First-principles data

Within vdW-DF-cx, Sr substituting for Ca in CaMgAl4 (F-43m) (1 in 8) (remark: doubtful) is found to have a D(E) averaged from about 0.4 eV below to about 0.4 eV above EF of 0.538 states/eV per atom.
The (11-20) surface of PtPdAgB (#160) (4.6 Å thick) was studied in HSE06 hybrid DFT, where its D(E) averaged from about 0.2 eV below to about 0.2 eV above EF equals 0.312 states/eV per atom.
Within r2SCAN meta-GGA, neutral Si_Pd in CaPd2SiP (#107) (25-atom cell, μi = μi(pure element)) is found to have a formation energy E_f of 1.84 eV.
The (110) surface of Hf4VN4 (#87) (4.9 Å thick) was studied in r2SCAN+SOC (remark: doubtful: it includes the strain energy of another functional's geometry), where its γ_surf equals 2.88 J/m².
Br substituting for Te in Ba2AuTe2F2 (P-4m2) (1 in 8) was studied in optB88-vdW (remark: doubtful: it includes the strain energy of another functional's geometry), where its substitution energy E_sub equals -1.91 eV.
Cd_Ag in KAg3ZrSe4 (#215) (doped with 8.33% cadmium) was studied in r2SCAN meta-GGA (remark: doubtful: the moment doesn't fit the electron count, so bands are partly filled on this k-mesh), where its net spin magnetisation per cell equals 0.750 μ_B and its largest atomic spin magnetic moment equals 0.112 μ_B.
The (0001) surface of Co4Cu (#166) (10.1 Å thick) was studied in MS-B86bl, where its net magnetization equals 1.37 μB/atom.
The (100) surface of Hf2TiN (#71) (11.3 Å thick) was studied in HSE12s, where its D(E) averaged from about 0.2 eV below to about 0.2 eV above EF equals 0.682 states/eV per atom.